Computed values

At the r2SCAN meta-GGA level, monoclinic ordered Na0.5Li0.5CuF3 (space group No. 7) shows a calculated VBM–CBM gap of 1.31 eV. At the HSE06+D3 level, monoclinic PdPtI4 (space group No. 15) shows a calculated VBM–CBM gap of 1.60 eV. At the HSE06 hybrid DFT level, rhombohedral TlSnF3 (space group No. 160) shows a calculated VBM–CBM gap of 3.20 eV. According to an optimally tuned hybrid with spin-orbit coupling, MgIn2S4 (space group I-4) has a calculated VBM–CBM gap of 3.67 eV. According to r2SCAN meta-GGA, CuGa3P2Se2 (space group P-4m2) has a calculated VBM–CBM gap of 0.85 eV. According to r2SCAN meta-GGA, CaLa3As3 (space group R3c) has a calculated VBM–CBM gap of 0.00 eV. According to GGA-PBE, CaIrSn3 (space group P3121) has a calculated VBM–CBM gap of 0.00 eV. At the HSE06 hybrid DFT level, orthorhombic CsLuMo2O8 (space group No. 49) shows a calculated VBM–CBM gap of 5.00 eV. At the GGA-PBE level, tetragonal KNa2CuO2 (space group No. 107) shows a calculated VBM–CBM gap of 1.48 eV. According to r2SCAN meta-GGA, pentlandite-type Co9Se8 has a calculated VBM–CBM gap of 0.00 eV. According to HSE06 hybrid DFT, cubic CsRb2As (space group No. 225) has a calculated VBM–CBM gap of 1.28 eV. According to HSE06 hybrid DFT, Ni2P2O7 (space group P-31m) has a calculated VBM–CBM gap of 5.39 eV. According to r²SCAN+rVV10, Lu4Y2O9 (space group C2/m) has a calculated VBM–CBM gap of 4.30 eV. According to HSE06 hybrid DFT, trigonal Ba3P2S8 (space group No. 164) has a calculated VBM–CBM gap of 2.99 eV. At the HSE06 hybrid DFT level, Na2Ag4S3 (space group C2/m) shows a calculated VBM–CBM gap of 0.64 eV. According to r²SCAN+U, trigonal BaCoWO6 (space group No. 149) has a calculated VBM–CBM gap of 1.98 eV.